Simulation summary

Crystal, Symmetry, Method, Density of states within about 0.4 eV of the Fermi energy [states/eV per atom]
monoclinic AgCa₂O₃, C2/m, OFR2, 0.200
orthorhombic Pd₃Se, Cmcm, HISS, 0.243
Cu3Au-type Cu₃Pt, -, r²SCAN, 0.422
trigonal In₃Au₂, P3̄m1, optB88-vdW, 0.364